DFT results

According to PET-OMat-S (machine-learned potential), AlB₂AsPSb [Cm] has a heat of formation of 0.1 eV/atom.

According to DFT (PBEsol), Cd3AsBr2Cl [Pm] has a K_0 of 16 GPa.

According to DFT (PBEsol), TeO₃ (tellurium trioxide) [Pnna] has a lowest optical-branch frequency at the BZ center (negative for an imaginary mode) of 48.01 cm^-1, an average lattice thermal conductivity at 300 K of 17.75 W m⁻¹ K⁻¹ and a lattice thermal conductivity (κ_xx + κ_yy + κ_zz)/3 at 300 K with one isotope per element of 18.13 W m⁻¹ K⁻¹.

At the r2SCAN meta-GGA level, the yttrium niobium selenide YNbSe₄ [C2/c] (biaxially strained by +1% in the (010) plane) shows an atomic volume of 25 A^3/atom.